DFT results

We ran GFN1-xTB (tight binding) on rutile titanium(IV) oxide and found that its energy relative to the P3121 structure is -120.0 meV/atom. When Se (elemental selenium) (Pm-3m) is calculated with PBE+D4+SOC (remark: doubtful: it includes the strain energy of another functional's geometry), the energy relative to the P3121 structure is 101.1 meV/atom. When fluorite-type silicon(IV) oxide is calculated with rigid-ion Morse (force field), the energy relative to the P3121 structure is 1207 meV/atom. We ran r²SCAN on rutile-type BeF2 (P42/mnm) (remark: doubtful: it includes the strain energy of another functional's geometry) and found that its energy relative to the P3121 structure is 262.9 meV/atom. When NaCl-type mercury(II) telluride (starting from the halite prototype) is calculated with GGA-PBEsol (remark: doubtful), the energy relative to the P3121 structure is -7.12 meV/atom.